DFT results

compound & symmetry & case & theory & result & measured \\
\hline
TiO2-II & Pbcn & - & r²SCAN+U+rVV10 & mean surface energy of the equilibrium shape 1.37 J/m²; share of the equilibrium shape on its main form of face 54 %; flatness of the equilibrium shape 1.07; elongation of the equilibrium shape 1.07; sphericity of the equilibrium shape 0.94; formation energy of a 5 nm particle -3.197 eV per atom & TiO2 (rutile, P42/mnm): mean surface energy 2.2 J/m² (calorimetry) \\
Ca$_{8}$PbCu$_{7}$F$_{32}$ & Cmmm, #65 & - & HSE06 & energy of formation -3.0 eV per atom & - \\
CsScS$_{2}$ & I$\bar{4}$2d, #122 & - & r2SCAN & bulk modulus 23 GPa & - \\
KBa$_{2}$Sr$_{2}$Ca$_{2}$H$_{5}$S$_{4}$ & Ccce, #68 & - & r2SCAN & computed band gap 2.7 eV & - \\
CsThRu$_{4}$As$_{4}$ & P4/mmm, #123 & - & r2SCAN & surface energy of the lowest termination of the easiest face 0.33 J/m² & - \\
Ti2CoSi2 & C2/m & - & r2SCAN & density 5.08 g/cm³; energy above competing phases 23 meV/atom; cohesive energy 5.44 eV/atom; states at Fermi level 0.47 per eV per atom & - \\
Cu2Te3 & C2/m & (111) surface & rev-vdW-DF2 & surface energy 0.4 J/m² & - \\
Zn$_{6}$(IO$_{6}$)$_{2}$(O$_{2}$) & P$\bar{1}$, #2 & - & r2SCAN & volume 13 Å³ per atom & - \\